DFT results

cubic KBiHfTiO$_{6}$ (space group F$\bar{4}$3m, no. 216)
functional: DFT (LDA)
computed band gap: 1.24 eV

Ga2AlPAs2 (space group Imm2), -2% biaxial strain in the (010) plane
functional: GW (G0W0 from PBEsol)
computed band gap: 1.57 eV